Simulation summary

Calculations on Zr8Cu3Ag (P4/mmm) with r²SCAN yield a colour parameter L* of 81, an a* (CIELAB colour) of -1, a CIELAB b* of -5 and a colour coordinate C* (CIELAB) of 5.

Calculations on CuAmSe₂ (#156) with r²SCAN yield a colour parameter L* of 51, an a* (CIELAB colour) of 4, a CIELAB b* of -6 and a colour coordinate C* (CIELAB) of 7.

Calculations on TiNiH3 (Cmcm) with r²SCAN yield a colour parameter L* of 75, an a* (CIELAB colour) of -1, a CIELAB b* of 10 and a colour coordinate C* (CIELAB) of 10.

Calculations on Fe₄NiPt₅ (#123) with r²SCAN yield a colour parameter L* of 83, an a* (CIELAB colour) of -2, a CIELAB b* of -1 and a colour coordinate C* (CIELAB) of 2.

With r²SCAN, we obtain for Ca3Au4In2 (C2/m) a colour parameter L* of 81, an a* (CIELAB colour) of -5, a CIELAB b* of 2 and a colour coordinate C* (CIELAB) of 5.

With r²SCAN, we obtain for Ba2Cu2In (Cmmm) a colour parameter L* of 77, an a* (CIELAB colour) of 0.00, a CIELAB b* of 0.00 and a colour coordinate C* (CIELAB) of 0.00.

Calculations on BaAcMnO4 (I4mm) with r2SCAN+U yield a colour parameter L* of 35, an a* (CIELAB colour) of 4, a CIELAB b* of -8 and a colour coordinate C* (CIELAB) of 9.

With r²SCAN, we obtain for Y₂NbPt₄Ge₃ (#115) a colour parameter L* of 74, an a* (CIELAB colour) of -2, a CIELAB b* of -3 and a colour coordinate C* (CIELAB) of 3.

With r²SCAN, we obtain for YIr₄Si₂ (#136) a colour parameter L* of 78, an a* (CIELAB colour) of 0.00, a CIELAB b* of -5 and a colour coordinate C* (CIELAB) of 5.

Calculations on Li2RhGa (F-43m) with r²SCAN yield a colour parameter L* of 84, an a* (CIELAB colour) of 0.00, a CIELAB b* of 5 and a colour coordinate C* (CIELAB) of 5.

Calculations on BaIrP (#198) with r²SCAN yield a colour parameter L* of 73, an a* (CIELAB colour) of -8, a CIELAB b* of -5 and a colour coordinate C* (CIELAB) of 9.

With r²SCAN, we obtain for ScMoMn₄ (#216) a colour parameter L* of 79, an a* (CIELAB colour) of 0.00, a CIELAB b* of 1 and a colour coordinate C* (CIELAB) of 1.

With r²SCAN, we obtain for quaternary Heusler MnCoNiAl a colour parameter L* of 77, an a* (CIELAB colour) of -3, a CIELAB b* of 4 and a colour coordinate C* (CIELAB) of 5.

With r²SCAN, we obtain for AuIr₅S₈ (#216) a colour parameter L* of 68, an a* (CIELAB colour) of 1, a CIELAB b* of -2 and a colour coordinate C* (CIELAB) of 2.

Calculations on MgPt7 (Fm-3m) with r²SCAN yield a colour parameter L* of 89, an a* (CIELAB colour) of 1, a CIELAB b* of 7 and a colour coordinate C* (CIELAB) of 7.

With r²SCAN, we obtain for Sc₃CuGa₃Ge₂ (#189) a colour parameter L* of 78, an a* (CIELAB colour) of 3, a CIELAB b* of -1 and a colour coordinate C* (CIELAB) of 3.

Calculations on SrZnIn (#187) with r²SCAN yield a colour parameter L* of 79, an a* (CIELAB colour) of 5, a CIELAB b* of 21 and a colour coordinate C* (CIELAB) of 22.

With r²SCAN, we obtain for HoAgPb (#186) a colour parameter L* of 79, an a* (CIELAB colour) of 0.00, a CIELAB b* of 5 and a colour coordinate C* (CIELAB) of 5.

With r²SCAN, we obtain for YPdIn₂ (#63) a colour parameter L* of 77, an a* (CIELAB colour) of 2, a CIELAB b* of 1 and a colour coordinate C* (CIELAB) of 2.

Calculations on CaIr2In5 (Immm) with r²SCAN yield a colour parameter L* of 79, an a* (CIELAB colour) of -1, a CIELAB b* of 7 and a colour coordinate C* (CIELAB) of 7.

Calculations on V₄Cr₃Fe (#123) with r²SCAN yield a colour parameter L* of 78, an a* (CIELAB colour) of 2, a CIELAB b* of -4 and a colour coordinate C* (CIELAB) of 5.

Calculations on Y₂Rh₅GaB₂ (#127) with r²SCAN yield a colour parameter L* of 75, an a* (CIELAB colour) of -2, a CIELAB b* of 3 and a colour coordinate C* (CIELAB) of 3.

With r²SCAN, we obtain for Ti₂Cu₂Zn (#65) a colour parameter L* of 81, an a* (CIELAB colour) of 0.00, a CIELAB b* of 4 and a colour coordinate C* (CIELAB) of 4.

With r²SCAN, we obtain for AgCuGeF₆ (#163) a colour parameter L* of 27, an a* (CIELAB colour) of 0.00, a CIELAB b* of 0.00 and a colour coordinate C* (CIELAB) of 0.00.

With r²SCAN, we obtain for Sc₃Ni₇Cu₂ (#166) a colour parameter L* of 83, an a* (CIELAB colour) of 2, a CIELAB b* of 5 and a colour coordinate C* (CIELAB) of 5.

Calculations on Ba₂MgIn₂Sb₄ (#12) with r2SCAN+rVV10 yield a colour parameter L* of 72, an a* (CIELAB colour) of -3, a CIELAB b* of -2 and a colour coordinate C* (CIELAB) of 4.

Calculations on TiIrZn (#164) with r²SCAN yield a colour parameter L* of 78, an a* (CIELAB colour) of 2, a CIELAB b* of 5 and a colour coordinate C* (CIELAB) of 6.

With r2SCAN+rVV10, we obtain for In₂Se (#194) a colour parameter L* of 80, an a* (CIELAB colour) of -1, a CIELAB b* of -2 and a colour coordinate C* (CIELAB) of 2.

With r²SCAN, we obtain for CaMgPd₂Ge₂ (#164) a colour parameter L* of 83, an a* (CIELAB colour) of -1, a CIELAB b* of 34 and a colour coordinate C* (CIELAB) of 34.

With r²SCAN, we obtain for PdInGa₄ (#140) a colour parameter L* of 88, an a* (CIELAB colour) of 1, a CIELAB b* of -1 and a colour coordinate C* (CIELAB) of 1.

With r²SCAN, we obtain for MgNiZn₂ (#139) a colour parameter L* of 82, an a* (CIELAB colour) of -2, a CIELAB b* of -2 and a colour coordinate C* (CIELAB) of 2.

Calculations on MgIn₄ (#123) with r²SCAN yield a colour parameter L* of 96, an a* (CIELAB colour) of 0.00, a CIELAB b* of 0.00 and a colour coordinate C* (CIELAB) of 0.00.